rev-vdW-DF2 gives the reaction Si2Cl6* → 2 SiCl3* on Si-terminated IrSi(011) (axes b < a < c) precovered with 2.5 CH2CHCH2 per nm² (A = 1.57 nm²) (remark: the barrier may be too high, as the path starts above the reactants' lowest state; the barrier may be too low, as DFT didn't follow the whole path) a Si···Si distance in the TS, breaking bond of 3.51 Å, a transition-state imaginary-mode wavenumber with immobile slab atoms, sign dropped of 34 1/cm, a net Bader charge of the adsorbate at the transition state of -1.16 e and a ΔZPE‡ (forward) of -0.10 eV.